Calculated properties

r²SCAN+SOC gives Mg12Ba2Si7 (#147) a r²SCAN energy gap with spin-orbit interaction of 0.34 eV.
r2SCAN predicts that AuCa2Sr3 (#71) has an electric field gradient Vzz at Ca of 0.74 ×10²¹ V/m², an EFG asymmetry (Ca) of 0.45, a magnitude of e²qQ/h at the Ca site of 0.729 MHz and a highest Ca NQR frequency of 0.153 MHz.
r2SCAN gives Ir3RuY2P4 (#115) an interband part of Im ε(ω) at a photon energy of 3 eV of 14 and an interband part of Im ε(ω) at a photon energy of 5 eV of 9.3.
r2SCAN predicts that Ga5CoNb (#123) has an interband part of Im ε(ω) at a photon energy of 0.5 eV of 47, an interband part of Im ε(ω) at a photon energy of 0.75 eV of 27, an interband part of Im ε(ω) at a photon energy of 1 eV of 17, an interband part of Im ε(ω) at a photon energy of 1.25 eV of 19, an interband part of Im ε(ω) at a photon energy of 1.5 eV of 18 and an interband part of Im ε(ω) at a photon energy of 2 eV of 18.
r2SCAN predicts that Sr2NF (#166) has a formation energy relative to the convex hull of 0.0 meV/atom, a cohesive energy of the solid of 4.39 eV atom⁻¹ and a calculated density of 4.59 g/cm3.
r2SCAN predicts that In2PtBa2 (#12) has an interband part of Im ε(ω) at a photon energy of 3 eV of 8.9 and an interband part of Im ε(ω) at a photon energy of 5 eV of 3.6.
r2SCAN gives SrCaAg6 (Pmm2) an average volume per atom of 22.7 Å³/atom.
r2SCAN gives Pt9PdSb2 (#123) (remark: metallic, and in good metals electrons carry most of the heat) a B/G ratio of 4.41, a longitudinal speed of sound of 3.90 km s⁻¹, a S-wave velocity VS of 1.63 km s⁻¹, an average sound speed v_avg of 1.84 km s⁻¹, a Debye temperature of 217 K and a minimum lattice thermal conductivity of 0.62 W/m-K.
r2SCAN predicts that Zn2Rb2Cs4O5 (#12) has an electron effective mass along a direction 4° from [101] of 0.36 m₀, an effective electron mass in the b direction of 0.40 m₀ and an electron effective mass along a direction 3° from [10−1] of 0.48 m₀.
r2SCAN predicts that GaRhNb6 (#200) has a free-carrier plasma frequency of 3.27 eV, a vF,rms of 2.57 ×10⁵ m/s and a ρ0 × λ of 13.4 ×10⁻¹⁶ Ω m².
r2SCAN gives Na2BaSr2Sn2 (R-3m) a calculated minimum vertical band gap in the presence of SOC of 0.74 eV.
r2SCAN gives Zn2AgLa (#62) a DOS at the Fermi level of 0.71 per eV per atom.
r2SCAN predicts that IrCdLa2O6 (#14) has a dNN(Ir–O) of 2.00 angstrom, a dNN(Cd–O) of 2.24 angstrom and a dNN(La–O) of 2.39 angstrom.
r2SCAN gives ordered W0.5Mo0.5B (#26) a real part of the dielectric function at 633 nm of -8.3 and an imaginary part of the relative permittivity at 633 nm of 24.
r2SCAN gives Zn8Mg4La (#139) a spectral width of the indefinite-permittivity range of 0.00 eV and an interband ε2 averaged over 800–2500 nm of 62.
r2SCAN gives ordered YCuSn0.5Si0.5 (#187) a ΔHf of -0.64 eV atom⁻¹.